Simulation summary

Within DD-RSH-CAM, Hf on Zn's site in MgZnSe2 (P-4m2) (an ordered alloy) is found to have a distance from the Hf atom to its nearest neighbour, Se (charge +2) of 2.52 Å, a displacement of the Hf atom from the lattice site (charge +2) of 0.00 Å, a distance from the Hf atom to its nearest neighbour, Se (charge +1) of 2.58 Å, a displacement of the Hf atom from the lattice site (charge +1) of 0.01 Å, a distance from the Hf atom to its nearest neighbour, Se (charge 0) of 2.54 Å and a displacement of the Hf atom from the lattice site (charge 0) of 0.44 Å.